We ran transition-state theory on rev-vdW-DF2//r2SCAN+rVV10 on the reaction Hf(NEtMe)4 → HfC12H32N4(H)* (in which the surface's O-H bond parts, with what it took from the surface in brackets; Hf(NEtMe)4 = tetrakis(ethylmethylamido)hafnium) at a full inhibitor layer of (dimethylamino)trimethylsilane (bound by SiMe3(NMe2) + H* → SiC3H9* + C2H7N; 2.5 per nm²) on amorphous HfO2 with 6.7 OH per nm² (1.19 nm² cell, gas at 10 Pa) (remark: not checked against measurements; a product has no bond to the surface, and might desorb; an unconfirmed saddle; one patch of a glass that a learned potential made; the product can fall back, so it assumes a further step that takes 1 s; with estimated vibrations) and found that its log10 of the net rate per site in s⁻¹, ignoring competing reactions (150 °C) is -15.5, its log10 of the net rate per site in s⁻¹, ignoring competing reactions (250 °C) is -16.1 and its log10 of the net rate per site in s⁻¹, ignoring competing reactions (350 °C) is -16.4.